Simulation summary

- Ba₅LaO₆ [C2/m, monoclinic]: r2SCAN+D3(BJ) DOS near EF (about ±0.4 eV) 0.193 states/eV per atom
- CuMoNb₂ [P4/mmm, tetragonal]: GGA-PBEsol DOS near EF (about ±0.4 eV) 0.748 states/eV per atom
- FPb₃Sr₅ [Fmmm, orthorhombic], arsenic on the lead site (9-fold site), on 1 of 12 sublattice sites: GGA-PBEsol DOS near EF (about ±0.4 eV) 0.528 states/eV per atom
- In₃MgPd₃ [R3̄m, rhombohedral], neutral magnesium-on-indium antisite defect, simulation box of 28 atoms: GGA-PBEsol DOS near EF (about ±0.4 eV) 0.393 states/eV per atom